Calculated properties

[DFT-r2SCAN] ZrFe6Ge6 (space group P6/mmm): shear modulus = 89.5 GPa, Young's modulus = 223 GPa, Poisson ratio = 0.24, density = 7.92 g/cm³, hydrostatic bulk modulus = 144 GPa, universal anisotropy index = 0.20
[DFT-r2SCAN] cubic VZn4Zr (space group F-43m, #216): shear modulus = 70.0 GPa, Young's modulus = 175 GPa, Poisson ratio = 0.25, density = 7.30 g/cm³, hydrostatic bulk modulus = 116 GPa, universal anisotropy index = 0.00
[DFT-r2SCAN] monoclinic Nb7P4 (space group C2/m, #12): shear modulus = 112 GPa, Young's modulus = 285 GPa, Poisson ratio = 0.27, density = 7.41 g/cm³, hydrostatic bulk modulus = 211 GPa, universal anisotropy index = 0.10
[DFT-r2SCAN] hexagonal Ga5IrZr3 (space group P-62m, #189): shear modulus = 79.4 GPa, Young's modulus = 200 GPa, Poisson ratio = 0.26, density = 8.67 g/cm³, hydrostatic bulk modulus = 138 GPa, universal anisotropy index = 0.34
[r²SCAN+rVV10] triclinic C20H24N2O10 (space group P-1, #2): shear modulus = 9.9 GPa, Young's modulus = 26.2 GPa, Poisson ratio = 0.33, density = 1.62 g/cm³, hydrostatic bulk modulus = 19.1 GPa, universal anisotropy index = 6.4
[DFT-r2SCAN] monoclinic BaGa2O6Te (space group C2/c, #15): shear modulus = 33.1 GPa, Young's modulus = 83.8 GPa, Poisson ratio = 0.26, density = 5.32 g/cm³, hydrostatic bulk modulus = 53.8 GPa, universal anisotropy index = 1.9
[DFT-r2SCAN] monoclinic PSbSc4Te2 (space group P2/m, #10): shear modulus = 46.9 GPa, Young's modulus = 116 GPa, Poisson ratio = 0.24, density = 5.13 g/cm³, hydrostatic bulk modulus = 74.3 GPa, universal anisotropy index = 0.48
[DFT-r2SCAN] cubic AsPtSb (space group P213, #198): shear modulus = 82.2 GPa, Young's modulus = 204 GPa, Poisson ratio = 0.24, density = 10.6 g/cm³, hydrostatic bulk modulus = 133 GPa, universal anisotropy index = 0.29
[DFT-r2SCAN] Zr2Au6Al (space group C2/m): shear modulus = 38.0 GPa, Young's modulus = 105 GPa, Poisson ratio = 0.38, density = 14.1 g/cm³, hydrostatic bulk modulus = 151 GPa, universal anisotropy index = 4.0
[r²SCAN+rVV10] monoclinic In2SeTe2 (space group Cc, #9): shear modulus = 12.6 GPa, Young's modulus = 32.1 GPa, Poisson ratio = 0.27, density = 5.51 g/cm³, hydrostatic bulk modulus = 23.4 GPa, universal anisotropy index = 1.8
[DFT-r2SCAN] tetragonal Al7Ca2Cu (space group P-4m2, #115): shear modulus = 40.7 GPa, Young's modulus = 101 GPa, Poisson ratio = 0.24, density = 2.75 g/cm³, hydrostatic bulk modulus = 64.6 GPa, universal anisotropy index = 0.17
[DFT-r2SCAN] monoclinic F3N2OSr6 (space group C2/m, #12): shear modulus = 18.4 GPa, Young's modulus = 49.7 GPa, Poisson ratio = 0.35, density = 4.47 g/cm³, hydrostatic bulk modulus = 55.1 GPa, universal anisotropy index = 18
[DFT-r2SCAN] orthorhombic Eu2Pb (space group Pnma, #62): shear modulus = 15.5 GPa, Young's modulus = 38.5 GPa, Poisson ratio = 0.24, density = 8.29 g/cm³, hydrostatic bulk modulus = 20.1 GPa, universal anisotropy index = 1.9
[r²SCAN+rVV10] orthorhombic NaOH·4H2O (space group P212121, #19): shear modulus = 7.3 GPa, Young's modulus = 19.3 GPa, Poisson ratio = 0.31, density = 1.55 g/cm³, hydrostatic bulk modulus = 16.6 GPa, universal anisotropy index = 2.8
[DFT-r2SCAN] Sr8Pd2Pt (space group C2/m): shear modulus = 11.1 GPa, Young's modulus = 28.7 GPa, Poisson ratio = 0.29, density = 4.13 g/cm³, hydrostatic bulk modulus = 23.1 GPa, universal anisotropy index = 0.70
[DFT-r2SCAN] rhombohedral BaO8Ru2Sr (space group R-3, #148): shear modulus = 14.6 GPa, Young's modulus = 39.6 GPa, Poisson ratio = 0.35, density = 4.72 g/cm³, hydrostatic bulk modulus = 43.5 GPa, universal anisotropy index = 3.5
[r²SCAN+rVV10] monoclinic AlGePSr2 (space group P21/m, #11): shear modulus = 23.6 GPa, Young's modulus = 58.9 GPa, Poisson ratio = 0.25, density = 3.58 g/cm³, hydrostatic bulk modulus = 37.9 GPa, universal anisotropy index = 0.54
[DFT-r2SCAN] monoclinic CoS5U2 (space group C2/c, #15): shear modulus = 34.8 GPa, Young's modulus = 90.7 GPa, Poisson ratio = 0.30, density = 7.31 g/cm³, hydrostatic bulk modulus = 74.5 GPa, universal anisotropy index = 0.99
[DFT-r2SCAN] orthorhombic Ni2ScSi4Y (space group Amm2, #38): shear modulus = 65.9 GPa, Young's modulus = 170 GPa, Poisson ratio = 0.29, density = 4.88 g/cm³, hydrostatic bulk modulus = 134 GPa, universal anisotropy index = 0.31
[DFT-r2SCAN] rhombohedral B7ClO13Zn3 (space group R3c, #161): shear modulus = 96.2 GPa, Young's modulus = 238 GPa, Poisson ratio = 0.24, density = 3.88 g/cm³, hydrostatic bulk modulus = 151 GPa, universal anisotropy index = 0.07
[DFT-r2SCAN] orthorhombic CoPt (space group Cmcm, #63): shear modulus = 84.5 GPa, Young's modulus = 226 GPa, Poisson ratio = 0.34, density = 15.8 g/cm³, hydrostatic bulk modulus = 233 GPa, universal anisotropy index = 0.92; vs experiment: CoPt (phase not stated): Young's modulus = 196.13 GPa (tempered after quenching, partly ordered); CoPt (P4/mmm): density = 15.5 g/cm³ (equiatomic permanent-magnet alloy)
[DFT-r2SCAN] rhombohedral Al4IrPd3 (space group R3, #146): shear modulus = 68.7 GPa, Young's modulus = 183 GPa, Poisson ratio = 0.33, density = 8.99 g/cm³, hydrostatic bulk modulus = 180 GPa, universal anisotropy index = 0.02
[DFT-r2SCAN] Sc4Ga2O (space group I4/mmm): shear modulus = 60.2 GPa, Young's modulus = 149 GPa, Poisson ratio = 0.24, density = 4.31 g/cm³, hydrostatic bulk modulus = 93.5 GPa, universal anisotropy index = 0.36
[DFT-r2SCAN] cubic Ba2Ga6IrRu (space group Fm-3m, #225): shear modulus = 47.6 GPa, Young's modulus = 120 GPa, Poisson ratio = 0.26, density = 7.23 g/cm³, hydrostatic bulk modulus = 83.9 GPa, universal anisotropy index = 1.8
[r²SCAN+rVV10] LaBiIn2Se4 (space group P2/m): shear modulus = 19.4 GPa, Young's modulus = 49.9 GPa, Poisson ratio = 0.29, density = 6.20 g/cm³, hydrostatic bulk modulus = 38.9 GPa, universal anisotropy index = 1.9
[DFT-r2SCAN] Sr4CaMg5 (space group P4/mmm): shear modulus = 13.1 GPa, Young's modulus = 32.7 GPa, Poisson ratio = 0.25, density = 2.37 g/cm³, hydrostatic bulk modulus = 21.5 GPa, universal anisotropy index = 2.2
[DFT-r2SCAN] monoclinic Sc5Se5Te (space group C2/m, #12): shear modulus = 43.9 GPa, Young's modulus = 109 GPa, Poisson ratio = 0.24, density = 4.92 g/cm³, hydrostatic bulk modulus = 68.9 GPa, universal anisotropy index = 0.73
[DFT-r2SCAN] Nb4Co5Sb5 (space group I-4): shear modulus = 83.1 GPa, Young's modulus = 211 GPa, Poisson ratio = 0.27, density = 8.32 g/cm³, hydrostatic bulk modulus = 152 GPa, universal anisotropy index = 0.03
[r²SCAN+rVV10] tetragonal O2Sb3Sr6 (space group I4/mmm, #139): shear modulus = 20.7 GPa, Young's modulus = 53.7 GPa, Poisson ratio = 0.30, density = 4.68 g/cm³, hydrostatic bulk modulus = 44.8 GPa, universal anisotropy index = 1.1
[r²SCAN+U] CaNi2O4 (space group P2/c): shear modulus = 58.3 GPa, Young's modulus = 153 GPa, Poisson ratio = 0.32, density = 4.70 g/cm³, hydrostatic bulk modulus = 137 GPa, universal anisotropy index = 1.3
[DFT-r2SCAN] triclinic HO12P4Sm (space group P-1, #2): shear modulus = 31.9 GPa, Young's modulus = 72.4 GPa, Poisson ratio = 0.14, density = 3.35 g/cm³, hydrostatic bulk modulus = 27.3 GPa, universal anisotropy index = 1.7
[r²SCAN+U] monoclinic O16P4V3 (space group P21/c, #14): shear modulus = 37.2 GPa, Young's modulus = 90.4 GPa, Poisson ratio = 0.22, density = 3.07 g/cm³, hydrostatic bulk modulus = 47.1 GPa, universal anisotropy index = 1.2